Computed values

- Ba₂GeTe₅ in Cm, neutral vacancy on the tellurium sublattice (site 2 of 4), 32-atom cell: DFT-PBEsol average outward breathing displacement of the defect's nearest neighbours -1.251 angstrom, displacement d_max of the most displaced host atom 2.267 angstrom